Computed values

PET-MAD-S 1.6 (machine-learned potential) gives Hf2 N1 (P4_2/mnm, no. 136) a cell volume per atom of 15.3 Å3/atom.